* CsBr$_{2}$F (P4/mmm): r²SCAN+rVV10 net spin moment 0.00 μB/atom
* CdPd$_{3}$S$_{4}$ (Pm$\bar{3}$n): r²SCAN net spin moment 0.00 μB/atom
* Ca$_{8}$Ni (P$\bar{3}$m1): GGA-PBE net spin moment 0.00 μB/atom
* Ca$_{2}$PbCl$_{6}$ (P$\bar{6}$): r²SCAN+rVV10 net spin moment 0.00 μB/atom
* SrWO$_{4}$ (P6$_{2}$22): r²SCAN net spin moment 0.00 μB/atom
* SrTiN2 (P4/nmm): HSE net spin moment 0.00 μB/atom
* Na$_{2}$BaRuO$_{5}$ (I4/mcm): r²SCAN net spin moment 0.22 μB/atom
* L1₁-ordered PtCu: GGA-PBE net spin moment 0.00 μB/atom
* PbO (Fm$\bar{3}$m): r²SCAN net spin moment 0.00 μB/atom
* FrTlLu2Se4 (P2/m): HSEsol net spin moment 0.00 μB/atom
* scheelite-type KReO$_{4}$: r²SCAN+rVV10 net spin moment 0.00 μB/atom
* K$_{2}$AgMnCl$_{6}$ (P2$_{1}$/c): GGA-PBE net spin moment 0.40 μB/atom
* PrNiTeO$_{6}$ (P2$_{1}$/c): r²SCAN (remark: 4f moments left out; the magnetic order is undecided) net spin moment 0.00 μB/atom
* InCl (Fm$\bar{3}$m): r²SCAN net spin moment 0.00 μB/atom
* matteuccite (NaHSO$_{4}$·H$_{2}$O): GGA-PBE net spin moment 0.00 μB/atom
* trirutile-type Bi$_{2}$MgO$_{6}$: r²SCAN+rVV10 net spin moment 0.00 μB/atom
* CuBS$_{3}$ (P2$_{1}$/c): r²SCAN net spin moment 0.00 μB/atom
* KBF$_{4}$ (I4$_{1}$/a): r²SCAN+rVV10 net spin moment 0.00 μB/atom
* CsNa$_{2}$BP$_{2}$ (Cm): r²SCAN+rVV10 net spin moment 0.00 μB/atom
* Sr$_{3}$CaB$_{8}$O$_{16}$ (P2): r²SCAN net spin moment 0.00 μB/atom
* Pb$_{2}$CdF$_{6}$ (P$\bar{6}$2m): HSE net spin moment 0.00 μB/atom
* Li$_{3}$NbO$_{4}$ (P6$_{3}$/mmc): DFT-LDA net spin moment 0.00 μB/atom
* Li$_{3}$PtPb (P$\bar{6}$): r²SCAN net spin moment 0.00 μB/atom
* KTlFe$_{2}$O$_{4}$ (R$\bar{3}$): r²SCAN+U net spin moment 0.00 μB/atom